Computed values

Crystal; System; Method; Remark; log10 of the net rate per site in s⁻¹ at 150 °C, for this reaction in the absence of competing ones; log10 of the net rate per site in s⁻¹ at 250 °C, for this reaction in the absence of competing ones; log10 of the net rate per site in s⁻¹ at 350 °C, for this reaction in the absence of competing ones; log10 of the net rate per site in s⁻¹ at 450 °C, for this reaction in the absence of competing ones
α-cristobalite SiO2(101) with 4.9 Si-H per nm²; "reaction BuSH → SBu* + H* (by S-H scission, opening one of the surface's Si-O bonds; BuSH = butanethiol), 1.63 nm² cell, gas at 10 Pa"; transition-state theory on optB88-vdW//r2SCAN+rVV10; "r2SCAN+rVV10 missed its lab check on sticking probabilities; the product can fall back, so it assumes a further step that takes 1 s; with estimated vibrations"; -25.1; -23.0; -21.5; -20.5